Ca2CdAsSb in Cmc21
functional: DFT (r2SCAN)
theoretical density: 4.622 g/cm3
mean nearest-neighbour (NN) spacing: 2.847 Å
a: 4.436 Å
b: 16.57 Å
cell parameter along the c axis: 7.610 Å
mean distance d_avg of the 4 nearest atoms from the Cd site: 2.815 Å

CuAu-ordered AIS
functional: DFT (r2SCAN)
theoretical density: 4.857 g/cm3
mean nearest-neighbour (NN) spacing: 2.503 Å
a: 4.021 Å
cell parameter along the c axis: 6.065 Å
mean distance d_avg of the 4 nearest atoms from the Ag site: 2.549 Å
expt.: AgInS2 (laforetite, I-42d): density 4.92 g/cm³